Simulation summary

half-Heusler LiMgP in F-43m was studied in B3LYP, where its calculated E$_{g}$ (direct) equals 3.857 eV. Within PBEsol, In$_{2}$AlN$_{3}$ in I$\bar{4}$m2, #119 (+3.6% [001] uniaxial strain) is found to have an a-axis lattice constant of 3.326 angstrom, a lattice parameter c of 14.91 angstrom, a density of 6.012 g/cc, a mean NN distance of 2.042 angstrom, a d$_{min}$(N–first shell) of 1.939 angstrom and a maximum distance from N to its first-shell neighbors of 2.158 angstrom. rock-salt BaSe in Fm-3m was studied in WC, where its CBM effective mass equals 0.40 m₀. Within PBEsol, half-Heusler YNiSb (P = 1 GPa) is found to have a calculated energy gap of 0.30 eV. Experiment gives LiAl3 (Pm-3m) a = 4.01 Å (δ' (L1_2), precipitate in Al-Li alloys). Within PBEsol, delta′-LiAl$_{3}$ is found to have a density of 2.284 g/cc, a mean NN distance of 2.827 angstrom, an a-axis lattice constant of 3.998 angstrom and a Li-site bond length averaged over the 12 nearest neighbours of 2.827 angstrom. CSiGe$_{2}$ in P$\bar{4}$m2, #115 was studied in PBEsol (remark: without LO-TO splitting), where its highest optical phonon frequency at Γ equals 570 cm⁻¹. As measured, unstrained GaN (wurtzite, P63mc) has a band gap of 3.42 eV. GaN (-3% [0001] uniaxial strain, lateral dimensions fixed) was studied in r²SCANh, where its calculated E$_{g}$ (direct) equals 3.260 eV. TaV$_{2}$B$_{6}$ in R$\bar{3}$m, #166 was studied in PET-OMAD-S (machine-learned potential), where its arithmetic mean of the Voigt and Reuss shear moduli equals 214.3 GPa, its E$_{Hill}$ equals 505.3 GPa, its highest Gamma-point phonon wavenumber of the calculated cell equals 941.5 cm⁻¹, its TaB$_{2}$–VB$_{2}$ mixing energy (P6/mmm endmembers as reference) equals 21.16 meV atom⁻¹, its ν$_{H}$ equals 0.179 and its longitudinal sound velocity v$_{l}$ (polycrystalline) equals 8.367 km s⁻¹. When ZnAl2O4 (Fd-3m) is measured, a = 8.086 Å (spinel, X-ray diffraction) and the density is 4.58 g/cm³ (293 K). Within PBEsol, ZnAl2O4 spinel in Fd-3m is found to have an a-axis lattice constant of 8.098 angstrom, a density of 4.586 g/cc and a mean NN distance of 1.923 angstrom. In experiments on CdTe (F-43m), the hole mass is 0.72 m_e. CdTe was studied in r2SCAN, where its direction-averaged hole mass m$_{h}$ (harmonic mean) equals 0.206 m₀. As measured, ZnTe (F-43m) has a band gap of 2.26 eV (298 K). ZnTe in F-43m was studied in PBEsol, where its calculated energy gap equals 1.27 eV. Within PBEsol, L12 Pt$_{3}$Zn is found to have a highest Gamma-point phonon wavenumber of the calculated cell of 220.5 cm⁻¹, a ν$_{H}$ of 0.346, a longitudinal sound velocity v$_{l}$ (polycrystalline) of 4.406 km s⁻¹, a transverse acoustic velocity v$_{T}$ in polycrystalline form of 2.136 km s⁻¹ and a Θ$_{D}$ (elastic) of 292.8 K.